Calculated properties

At the DFT (PBEsol) level, C_N in HfWN2 in P-6m2 (site fraction 1/18) shows a density of states within about 0.4 eV of the Fermi level of 0.341 states/eV per atom.